Calculated properties

Ca$_{2}$SiO$_{4}$ (010) with a NiSb (10$\bar{1}$0) overlayer by r²SCAN+rVV10 => closest atomic contact across the interface 2.08 Å, potential step due to the interface dipole 1.48 eV
TaVO$_{5}$ (010) grown on rhombohedral InSe (0001) by r²SCAN+rVV10 with HSE06 band edges => E$_{v}$(TaVO$_{5}$) - E$_{v}$(InSe) -3.40 eV, E$_{c}$(TaVO$_{5}$) - E$_{c}$(InSe) -1.02 eV